MoNiSi in F-43m by r2SCAN => total magnetic moment per atom 0.6 Bohr magnetons per atom
MnVS4 in Cmmm by PBEsol => total magnetic moment per atom 0.3 Bohr magnetons per atom